Simulation summary

compound & system & method & remark & O 1s core ionization energy (relative to the vacuum level of the surface with no adsorbate, calibrated using one experimental peak) [eV] & O 1s binding energy shift relative to the substrate peak [eV] \\
\hline
α-cristobalite SiO$_2$(101) surface with 4.9 single silanol groups per nm² & surface O atom (bonded to H and Si, and to Al of the adsorbate; donating an H bond to O; 0.1 Å below the adsorbate-free surface's top heavy atom) beside the adsorbed product of the step O-AlMe2* + N2H4 → O-AlMe(NHNH2)* + CH4 (earlier: AlMe3 monomer binds at O-H and loses Me as CH4), surface coverage 0.61 nm⁻² & HSE06 ΔSCF on r2SCAN+rVV10 geometries & its lab check passed, but had no case like this; the product may have lower forms & 539.41 & 1.45 \\